Calculated properties

Within r2SCAN + spin-orbit coupling, YFeCo [Imma] is found to have a m_orb(Y) for M ∥ b of -0.010 Bohr magnetons, a m_orb(Fe) for M ∥ b of 0.054 Bohr magnetons, a m_orb(Y) for M ∥ c of -0.011 Bohr magnetons and a m_orb(Fe) for M ∥ c of 0.054 Bohr magnetons. sodium manganese trichloride [R-3] was studied in r2SCAN + spin-orbit coupling, where its m_orb(Mn) for M ∥ c equals 0.004 Bohr magnetons and its orbital magnetic moment of manganese with spins along the a axis equals 0.004 Bohr magnetons. Fe4ZnC [C2/c] was studied in r2SCAN + spin-orbit coupling, where its zinc orbital moment m_orb for the [−0.04 0 1] spin direction equals -0.002 Bohr magnetons, its carbon orbital moment m_orb for the [−0.04 0 1] spin direction equals -0.003 Bohr magnetons, its m_orb(Zn) for M ∥ b equals -0.002 Bohr magnetons and its m_orb(C) for M ∥ b equals -0.002 Bohr magnetons. Within r2SCAN + spin-orbit coupling, MnPd9Ga2 [P4/mmm] is found to have a m_orb(Mn) for M ∥ c of 0.015 Bohr magnetons and an orbital magnetic moment of manganese with spins along the a axis of 0.015 Bohr magnetons. Mg6MnS8 [Fm-3m] was studied in r2SCAN + spin-orbit coupling, where its m_orb(Mn) for M ∥ c equals 0.002 Bohr magnetons and its orbital magnetic moment of manganese with spins along the a axis equals 0.002 Bohr magnetons. Within r2SCAN + spin-orbit coupling, LaRu3Ga2 [P6/mmm] is found to have a m_orb(La) for M ∥ c of -0.010 Bohr magnetons, a m_orb(Ru) for M ∥ c of 0.073 Bohr magnetons, a m_orb(Ga) for M ∥ c of -0.002 Bohr magnetons, an orbital magnetic moment of lanthanum with spins along the a axis of -0.018 Bohr magnetons, an orbital magnetic moment of ruthenium with spins along the a axis of 0.073 Bohr magnetons and an orbital magnetic moment of gallium with spins along the a axis of -0.003 Bohr magnetons. Within r2SCAN + spin-orbit coupling, Ba2MnCrO6 [C2/m] is found to have a m_orb(Mn) for M ∥ b of -0.008 Bohr magnetons, a m_orb(Cr) for M ∥ b of -0.030 Bohr magnetons, a manganese orbital moment m_orb for the [−0.78 0 1] spin direction of -0.011 Bohr magnetons and a chromium orbital moment m_orb for the [−0.78 0 1] spin direction of -0.022 Bohr magnetons. Fe3ZnC [R-3m] was studied in r2SCAN + spin-orbit coupling, where its m_orb(Fe) for M ∥ c equals 0.055 Bohr magnetons, its m_orb(Zn) for M ∥ c equals -0.002 Bohr magnetons, its orbital magnetic moment of iron with spins along the a axis equals 0.043 Bohr magnetons and its orbital magnetic moment of zinc with spins along the a axis equals 0.001 Bohr magnetons. Tl2TcBr2Cl4 [I4/mmm] was studied in r2SCAN + spin-orbit coupling, where its m_orb(Tc) for M ∥ c equals -0.026 Bohr magnetons and its orbital magnetic moment of technetium with spins along the a axis equals 0.008 Bohr magnetons. Within r2SCAN + spin-orbit coupling, WCo3 [Pmmn] is found to have a m_orb(W) for M ∥ c of 0.015 Bohr magnetons and a m_orb(W) for M ∥ b of 0.000 Bohr magnetons. CrPd2Pt5 [I4/mmm] was studied in r2SCAN + spin-orbit coupling, where its orbital magnetic moment of palladium with spins along [110] equals 0.001 Bohr magnetons and its m_orb(Pd) for M ∥ c equals 0.004 Bohr magnetons. Sr2ZnRhO6 [R-3] was studied in r2SCAN + spin-orbit coupling, where its rhodium orbital moment m_orb for the [0.84 −0.47 1] spin direction equals 0.011 Bohr magnetons, its oxygen orbital moment m_orb for the [0.84 −0.47 1] spin direction equals 0.006 Bohr magnetons, its rhodium orbital moment m_orb for the [1 −0.74 −0.30] spin direction equals 0.012 Bohr magnetons and its oxygen orbital moment m_orb for the [1 −0.74 −0.30] spin direction equals 0.006 Bohr magnetons.